Task: estimate the hybrid DFT (HSE06) result for orthorhombic Zn$_{2}$GeSiN$_{4}$ (space group Pmn2$_{1}$, No. 31).
Answer: calculated direct band gap 3.52 eV, bandgap calculated with spin–orbit coupling (SOC) 3.49 eV, volumetric mass density 5.53 g/cc and energy above the convex hull of competing phases 41 meV/atom

Q: What does r2SCAN+rVV10 give for Ba12In3O4 (space group Im-3)?
A: The imaginary part of the interband dielectric function averaged over 800–2500 nm is 18.1, the average 700–1350 nm optical absorption per particle volume for a small spherical nanoparticle in water is 11.0 μm² per μm³ and the average 400–700 nm optical absorption per particle volume for a small spherical nanoparticle in water is 28.1 μm² per μm³.

Task: estimate the DFT (r2SCAN) result for orthorhombic TlDy$_{3}$Te$_{2}$ (space group Immm, No. 71).
Answer: phonon mean-free-path at a normalised accumulated thermal conductivity of 0.5 at 300 K (Peierls–Boltzmann equation, r²SCAN) 37.5 nm and four-phonon (4ph) share of scattering among the phonons responsible for heat transport at 300 K from the Peierls–Boltzmann equation in r2SCAN 12.6 %

Q: What does r2SCAN+rVV10 give for monoclinic Ca$_{5}$Au$_{4}$ (space group P2$_{1}$/c, No. 14)?
A: The hyperbolic bandwidth is 0.00 eV, the CIELAB chroma is 10, the lightness in CIE L*a*b* colour space is 88, the CIELAB a* is -5, the b* component in CIE L*a*b* color space is 9 and the lowest plasma energy ħω_p over all polarisations is 2.59 eV.